C₃H₁₁AlOSi (C2/c), electron transport by r2SCAN + spin-orbit coupling -> thermoelectric power at 900 K and a carrier density of 1e+18 cm⁻³ -645 uV/K, thermoelectric power at 900 K and a carrier density of 1e+19 cm⁻³ -446 uV/K, thermoelectric power at 900 K and a carrier density of 1e+20 cm⁻³ -251 uV/K, thermoelectric power at 900 K and a carrier density of 1e+21 cm⁻³ -69 uV/K
ScP₃O₉ (Cc), hole carriers by HSE06 + spin-orbit coupling (remark: The holes are so heavy that they may hop rather than move in bands, which the calculation assumes) -> thermoelectric power at 900 K and a carrier density of 1e+18 cm⁻³ 795 uV/K, thermoelectric power at 900 K and a carrier density of 1e+19 cm⁻³ 597 uV/K, thermoelectric power at 900 K and a carrier density of 1e+20 cm⁻³ 398 uV/K, thermoelectric power at 900 K and a carrier density of 1e+21 cm⁻³ 197 uV/K
TiRuIrIn (F-43m), electrons by HSE06 + spin-orbit coupling -> thermoelectric power at 900 K and a carrier density of 1e+18 cm⁻³ 60 uV/K, thermoelectric power at 900 K and a carrier density of 1e+19 cm⁻³ 38 uV/K, thermoelectric power at 900 K and a carrier density of 1e+20 cm⁻³ -167 uV/K, thermoelectric power at 900 K and a carrier density of 1e+21 cm⁻³ -182 uV/K
CuBSeS (I212121), holes by r2SCAN + spin-orbit coupling -> thermoelectric power at 900 K and a carrier density of 1e+18 cm⁻³ 776 uV/K, thermoelectric power at 900 K and a carrier density of 1e+19 cm⁻³ 578 uV/K, thermoelectric power at 900 K and a carrier density of 1e+20 cm⁻³ 382 uV/K, thermoelectric power at 900 K and a carrier density of 1e+21 cm⁻³ 196 uV/K
PO2F (P212121), holes by HSE06 + spin-orbit coupling -> thermoelectric power at 900 K and a carrier density of 1e+18 cm⁻³ 876 uV/K, thermoelectric power at 900 K and a carrier density of 1e+19 cm⁻³ 678 uV/K, thermoelectric power at 900 K and a carrier density of 1e+20 cm⁻³ 480 uV/K, thermoelectric power at 900 K and a carrier density of 1e+21 cm⁻³ 282 uV/K
SnB₂O₃F₂ (P31m), hole carriers by r2SCAN + spin-orbit coupling -> thermoelectric power at 900 K and a carrier density of 1e+18 cm⁻³ 801 uV/K, thermoelectric power at 900 K and a carrier density of 1e+19 cm⁻³ 603 uV/K, thermoelectric power at 900 K and a carrier density of 1e+20 cm⁻³ 406 uV/K, thermoelectric power at 900 K and a carrier density of 1e+21 cm⁻³ 217 uV/K
Ba₂MgBiSb (Cmc2₁), hole carriers by r2SCAN + spin-orbit coupling (remark: The undoped crystal's own electrons and holes change the coefficient by 10 μV/K or more up to 10¹⁸ per cm³ at 900 K, and the second set's often at heavier doping and lower temperature too. Those values hang on the gap, and on giving electrons and holes the same relaxation time. r2SCAN usually makes a gap too narrow. HSE06 gives these bands a gap of 0.82 eV) -> thermoelectric power at 900 K and a carrier density of 1e+18 cm⁻³ 247 uV/K, thermoelectric power at 900 K and a carrier density of 1e+19 cm⁻³ 396 uV/K, thermoelectric power at 900 K and a carrier density of 1e+20 cm⁻³ 217 uV/K, thermoelectric power at 900 K and a carrier density of 1e+21 cm⁻³ 70 uV/K
cubic CsSnBr₃ (Pm-3m), hole carriers by r2SCAN + spin-orbit coupling (remark: The undoped crystal's own electrons and holes change the coefficient by 10 μV/K or more up to 10¹⁸ per cm³ at 600 K and up to 10¹⁸ at 900 K, and the second set's often at heavier doping and lower temperature too. Those values hang on the gap, and on giving electrons and holes the same relaxation time. r2SCAN usually makes a gap too narrow. HSE06 gives these bands a gap of 0.34 eV) -> thermoelectric power at 900 K and a carrier density of 1e+18 cm⁻³ 123 uV/K, thermoelectric power at 900 K and a carrier density of 1e+19 cm⁻³ 127 uV/K
BaMgSi (Pnma), electron transport by r2SCAN + spin-orbit coupling (remark: The undoped crystal's own electrons and holes change the coefficient by 10 μV/K or more up to 10¹⁸ per cm³ at 300 K, up to 10¹⁹ at 600 K and up to 10²⁰ at 900 K, and the second set's often at heavier doping and lower temperature too. Those values, of which some even have their sign reversed, hang on the gap, and on giving electrons and holes the same relaxation time. r2SCAN usually makes a gap too narrow. HSE06 gives these bands a gap of 0.37 eV) -> thermoelectric power at 900 K and a carrier density of 1e+18 cm⁻³ 19 uV/K, thermoelectric power at 900 K and a carrier density of 1e+19 cm⁻³ -24 uV/K, thermoelectric power at 900 K and a carrier density of 1e+20 cm⁻³ -200 uV/K, thermoelectric power at 900 K and a carrier density of 1e+21 cm⁻³ -106 uV/K
Pb₂(C₂O₄)Cl₂ (C2/m), hole carriers by r2SCAN + spin-orbit coupling -> thermoelectric power at 900 K and a carrier density of 1e+18 cm⁻³ 825 uV/K, thermoelectric power at 900 K and a carrier density of 1e+19 cm⁻³ 627 uV/K, thermoelectric power at 900 K and a carrier density of 1e+20 cm⁻³ 428 uV/K, thermoelectric power at 900 K and a carrier density of 1e+21 cm⁻³ 230 uV/K
BaY₂O₄ (Cmcm), hole carriers by HSE06 + spin-orbit coupling -> thermoelectric power at 900 K and a carrier density of 1e+18 cm⁻³ 851 uV/K, thermoelectric power at 900 K and a carrier density of 1e+19 cm⁻³ 653 uV/K, thermoelectric power at 900 K and a carrier density of 1e+20 cm⁻³ 455 uV/K, thermoelectric power at 900 K and a carrier density of 1e+21 cm⁻³ 256 uV/K
CaAu2(SO4)4 (C2/m), holes by HSE06 + spin-orbit coupling (remark: The holes are so heavy that they may hop rather than move in bands, which the calculation assumes) -> thermoelectric power at 900 K and a carrier density of 1e+18 cm⁻³ 824 uV/K, thermoelectric power at 900 K and a carrier density of 1e+19 cm⁻³ 626 uV/K, thermoelectric power at 900 K and a carrier density of 1e+20 cm⁻³ 427 uV/K, thermoelectric power at 900 K and a carrier density of 1e+21 cm⁻³ 226 uV/K
stannite-type CuZn₂GaSe₄, electron transport by HSE06 + spin-orbit coupling -> thermoelectric power at 900 K and a carrier density of 1e+18 cm⁻³ -380 uV/K, thermoelectric power at 900 K and a carrier density of 1e+19 cm⁻³ -194 uV/K, thermoelectric power at 900 K and a carrier density of 1e+20 cm⁻³ -68 uV/K
Ba₃Ti₃O₆(BO₃)₂ (P-62m), electron transport by r2SCAN + spin-orbit coupling -> thermoelectric power at 900 K and a carrier density of 1e+18 cm⁻³ -687 uV/K, thermoelectric power at 900 K and a carrier density of 1e+19 cm⁻³ -488 uV/K, thermoelectric power at 900 K and a carrier density of 1e+20 cm⁻³ -292 uV/K, thermoelectric power at 900 K and a carrier density of 1e+21 cm⁻³ -101 uV/K
InF₂ (C2/c), hole carriers by r2SCAN + spin-orbit coupling -> thermoelectric power at 900 K and a carrier density of 1e+18 cm⁻³ 688 uV/K, thermoelectric power at 900 K and a carrier density of 1e+19 cm⁻³ 491 uV/K, thermoelectric power at 900 K and a carrier density of 1e+20 cm⁻³ 294 uV/K, thermoelectric power at 900 K and a carrier density of 1e+21 cm⁻³ 107 uV/K
AuPO₄ (C2/c), electron transport by r2SCAN + spin-orbit coupling (remark: The electrons are so heavy that they may hop rather than move in bands, which the calculation assumes) -> thermoelectric power at 900 K and a carrier density of 1e+18 cm⁻³ -823 uV/K, thermoelectric power at 900 K and a carrier density of 1e+19 cm⁻³ -624 uV/K, thermoelectric power at 900 K and a carrier density of 1e+20 cm⁻³ -426 uV/K, thermoelectric power at 900 K and a carrier density of 1e+21 cm⁻³ -227 uV/K
CaTiSiO₅ (C2/c), hole carriers by r2SCAN + spin-orbit coupling -> thermoelectric power at 900 K and a carrier density of 1e+18 cm⁻³ 851 uV/K, thermoelectric power at 900 K and a carrier density of 1e+19 cm⁻³ 653 uV/K, thermoelectric power at 900 K and a carrier density of 1e+20 cm⁻³ 454 uV/K, thermoelectric power at 900 K and a carrier density of 1e+21 cm⁻³ 258 uV/K
C₂₀H₂₆O₁₆Zn₂ (P-1), electron transport by r2SCAN + spin-orbit coupling -> thermoelectric power at 900 K and a carrier density of 1e+18 cm⁻³ -703 uV/K, thermoelectric power at 900 K and a carrier density of 1e+19 cm⁻³ -504 uV/K, thermoelectric power at 900 K and a carrier density of 1e+20 cm⁻³ -304 uV/K, thermoelectric power at 900 K and a carrier density of 1e+21 cm⁻³ -84 uV/K
Li2Sr6Cr2ON8 (P-1), electrons by r2SCAN + spin-orbit coupling -> thermoelectric power at 900 K and a carrier density of 1e+18 cm⁻³ -760 uV/K, thermoelectric power at 900 K and a carrier density of 1e+19 cm⁻³ -562 uV/K, thermoelectric power at 900 K and a carrier density of 1e+20 cm⁻³ -364 uV/K, thermoelectric power at 900 K and a carrier density of 1e+21 cm⁻³ -172 uV/K
rocksalt ScAs, electron transport by r2SCAN + spin-orbit coupling (remark: The undoped crystal's own electrons and holes change the coefficient by 10 μV/K or more up to 10²¹ per cm³ at 300 K, up to 10²¹ at 600 K and up to 10²¹ at 900 K, and the second set's often at heavier doping and lower temperature too. Those values hang on the overlap, and on giving electrons and holes the same relaxation time. r2SCAN can close a real gap. HSE06 gives these bands no gap) -> thermoelectric power at 900 K and a carrier density of 1e+18 cm⁻³ -14 uV/K, thermoelectric power at 900 K and a carrier density of 1e+19 cm⁻³ -14 uV/K, thermoelectric power at 900 K and a carrier density of 1e+20 cm⁻³ -15 uV/K, thermoelectric power at 900 K and a carrier density of 1e+21 cm⁻³ -22 uV/K
tetragonal Ba₂MgSi₂O₇, electron transport by HSE06 + spin-orbit coupling -> thermoelectric power at 900 K and a carrier density of 1e+18 cm⁻³ -541 uV/K, thermoelectric power at 900 K and a carrier density of 1e+19 cm⁻³ -344 uV/K, thermoelectric power at 900 K and a carrier density of 1e+20 cm⁻³ -162 uV/K
Y2GeO5 (C2/c), holes by r2SCAN + spin-orbit coupling -> thermoelectric power at 900 K and a carrier density of 1e+18 cm⁻³ 769 uV/K, thermoelectric power at 900 K and a carrier density of 1e+19 cm⁻³ 571 uV/K, thermoelectric power at 900 K and a carrier density of 1e+20 cm⁻³ 372 uV/K, thermoelectric power at 900 K and a carrier density of 1e+21 cm⁻³ 171 uV/K
cubic CaF₂, hole carriers by r2SCAN + spin-orbit coupling -> thermoelectric power at 900 K and a carrier density of 1e+18 cm⁻³ 920 uV/K, thermoelectric power at 900 K and a carrier density of 1e+19 cm⁻³ 722 uV/K, thermoelectric power at 900 K and a carrier density of 1e+20 cm⁻³ 524 uV/K, thermoelectric power at 900 K and a carrier density of 1e+21 cm⁻³ 330 uV/K
BaSr₃Ti₄O₁₂ (I4mm), electron transport by r2SCAN + spin-orbit coupling -> thermoelectric power at 900 K and a carrier density of 1e+18 cm⁻³ -705 uV/K, thermoelectric power at 900 K and a carrier density of 1e+19 cm⁻³ -507 uV/K, thermoelectric power at 900 K and a carrier density of 1e+20 cm⁻³ -314 uV/K, thermoelectric power at 900 K and a carrier density of 1e+21 cm⁻³ -156 uV/K